* Fe(C6H4NS)(C5H5)(cr), Pnma molecular crystal, 4 f.u. per primitive cell: r2SCAN-D4//rev-vdW-DF2 (remark: the same calculation in rev-vdW-DF2 missed its lab check on differences between like compounds) static sublimation energy (no vibrations) 99.6 kJ/mol, sublimation enthalpy at 298 K 94.1 kJ/mol, D4 dispersion part of the static sublimation energy 55.5 kJ/mol